crystal; space group; system; functional; result
trigonal BaSi₂; P3̄m1; -3% biaxial strain in the (0001) plane; revPBE; lowest zone-centre optic mode frequency (negative when imaginary) 131.3 cm-1
RhAgCd₂; Fm3̄m; on the lattice of AuAgCd2; LDA; "electronic density of states near the Fermi level (within about 0.2 eV) 0.470 states/eV per atom; average Fermi velocity 7.031 10⁵ m/s"
WMo3S2Te6; Imm2; -0.75% uniaxial strain along [100]; rev-vdW-DF2; "strain energy 0.634 meV atom⁻¹; applied uniaxial stress (σ > 0 for tension) -1.084 GPa"
Ga₄P₃As; P4̄m2; on the lattice of In4P3As; r2SCAN; lowest zone-centre optic mode frequency (negative when imaginary) 67.31 cm-1